Calculated properties

compound, symmetry, theory, remark, formation energy [eV per atom], observed
NaAgHgTe2, "P-4m2, no. 115", AM05, -, -0.3, -
Ga2AlP3, "Cm, no. 8", MACE-MPA-0 (machine-learned potential), -, -0.5, -
FePtMn6, "Cmcm, no. 63", PBEsol, doubtful, -0.1, -
WN, "Fm-3m, no. 225", PBE, -, 0.3, WN (phase not stated): formation enthalpy -24 kJ/mol
CdPd2, "Fd-3m, no. 227", PET-MAD-S 1.6 (machine-learned potential), -, -0.2, -
VPtNi, "Pmmm, no. 47", MACE-MPA-0 (machine-learned potential), -, -0.4, -
BaSnTi2O6, "Imm2, no. 44", PBEsol, -, -2.8, -
TiTa2CN2, "P-6m2, no. 187", PBE, doubtful: it includes the strain energy of another functional's geometry, -1.1, -